DFT results

| Crystal | Space group | Method | E_f [eV/atom] |
|---|---|---|---|
| tetragonal AgIn3Sb2Se2 | P-4m2, #115 | SG4 | -0.14 |
| tetragonal La2MnIr3P4 | P-4m2, #115 | r2SCAN | -1.04 |